compound & space group & case & theory & remark & surface energy per unit area [J/m²] \\
\hline
cubic IrAsTe (0 0 1) surface & P2_13 & 9.2-Å-thick slab & DFT (PBEsol) & - & 1.24 \\
tetragonal PtCoIr2 (1 1 0) surface & P4mm & 7.6-Å-thick slab & r2SCAN meta-GGA & doubtful: it includes the strain energy of another functional's geometry & 2.69 \\